DFT results

1. Hf5Zr3S4 [Cm]: DFT-PBEsol energy of mixing from Hf2S and Zr2S in the P63/mmc structure 0.373 meV/atom